Compound & Symmetry & Functional & Result \\
\hline
orthorhombic Ca₂MgPd₂ & Immm & r2SCAN & plasma frequency 5.1 eV; rms Fermi velocity 0.74 ×10⁶ m/s; electronic density of states N(EF) for both spin directions 0.41 per eV per atom; electron-phonon coupling parameter λep 0.17; transport electron-phonon coupling constant 0.17; energy below which phonons contribute 50% of the transport coupling constant λtr 14 meV \\
1T-tantalum carbosulfide & - & PBEsol with spin–orbit coupling & plasma frequency along the a axis 4.7 eV; ωp (E ∥ c) 0.94 eV \\
Ir2NbAl & P4/mmm & r2SCAN & plasma frequency 6.8 eV; rms Fermi velocity 0.79 ×10⁶ m/s; electron–phonon coupling-weighted log-average phonon energy ħω_log 14 meV; Allen–Dynes root-mean-square phonon frequency ω2 17 meV; electron-phonon coupling constant λ times mean square phonon energy 160 meV²; λ-weighted median phonon energy 14 meV \\
Ir4Si5 & P21/m & r2SCAN & plasma frequency 3.5 eV; rms Fermi velocity 0.71 ×10⁶ m/s; electron–phonon coupling-weighted log-average phonon energy ħω_log 15 meV; Allen–Dynes root-mean-square phonon frequency ω2 23 meV; electron-phonon coupling constant λ times mean square phonon energy 170 meV²; λ-weighted median phonon energy 11 meV \\
hafnium tin carbide MAX phase & - & PBEsol with spin–orbit coupling & plasma frequency along the a axis 5.4 eV; ωp (E ∥ c) 3.6 eV \\
tetragonal Ta₂CrB₂ & P4/mbm & r2SCAN & plasma frequency along the a axis 2.3 eV; ωp (E ∥ c) 2.7 eV \\
rhombohedral Sc₃Rh₄In & R3̄m & r2SCAN & plasma frequency 2.1 eV; rms Fermi velocity 0.39 ×10⁶ m/s; electron–phonon coupling-weighted log-average phonon energy ħω_log 17 meV; Allen–Dynes root-mean-square phonon frequency ω2 21 meV; electron-phonon coupling constant λ times mean square phonon energy 32 meV²; λ-weighted median phonon energy 19 meV \\
C14 Laves phase ThTc₂ & - & r2SCAN & plasma frequency along the a axis 4.2 eV; ωp (E ∥ c) 2.5 eV \\
trigonal BaLa₂Te₃ & P3̄m1 & r2SCAN & plasma frequency along the a axis 3.0 eV; ωp (E ∥ c) 1.9 eV \\
hexagonal Y₃PdPt₂In₃ & P6̄2m & r2SCAN & plasma frequency 4.0 eV; rms Fermi velocity 0.40 ×10⁶ m/s; electron–phonon coupling-weighted log-average phonon energy ħω_log 12 meV; Allen–Dynes root-mean-square phonon frequency ω2 14 meV; electron-phonon coupling constant λ times mean square phonon energy 130 meV²; λ-weighted median phonon energy 13 meV \\
tetragonal Nb₅AlP₂ & I4/mcm & r2SCAN & plasma frequency 4.0 eV; rms Fermi velocity 0.46 ×10⁶ m/s; electron–phonon coupling-weighted log-average phonon energy ħω_log 22 meV; Allen–Dynes root-mean-square phonon frequency ω2 25 meV; electron-phonon coupling constant λ times mean square phonon energy 320 meV²; λ-weighted median phonon energy 22 meV \\
tetragonal VAu₄ & I4/m & PBEsol & ħω_p for each spin channel 1.7 eV; N(EF) per spin 0.48 per eV per atom; electron–phonon coupling constant λ for each spin channel 0.23; transport EPC parameter in each spin channel 0.26 \\
orthorhombic Y₃Rh₃Ga₈ & Immm & r2SCAN & plasma frequency 3.1 eV; rms Fermi velocity 0.35 ×10⁶ m/s; electron–phonon coupling-weighted log-average phonon energy ħω_log 14 meV; Allen–Dynes root-mean-square phonon frequency ω2 17 meV; electron-phonon coupling constant λ times mean square phonon energy 150 meV²; λ-weighted median phonon energy 14 meV \\
HfCuSi2 & P4/nmm & PBEsol with spin–orbit coupling & plasma frequency along the a axis 4.7 eV; ωp (E ∥ c) 3.7 eV \\
rhombohedral ZrNbC₂ & R3̄m & r2SCAN & plasma frequency along the a axis 5.6 eV; ωp (E ∥ c) 6.0 eV \\
trigonal Hf₃C₂N & P3̄m1 & PBEsol with spin–orbit coupling & plasma frequency 5.4 eV; rms Fermi velocity 0.93 ×10⁶ m/s; electron–phonon coupling-weighted log-average phonon energy ħω_log 36 meV; Allen–Dynes root-mean-square phonon frequency ω2 51 meV; electron-phonon coupling constant λ times mean square phonon energy 730 meV²; λ-weighted median phonon energy 52 meV \\